First-principles data

Task: estimate the ωB97X-D3(BJ) result for gaseous C2Cl4 (name: tetrachloroethylene).
Answer: Hirshfeld charge on each Cl atom 0.02 e and Hirshfeld charge on each C atom -0.05 e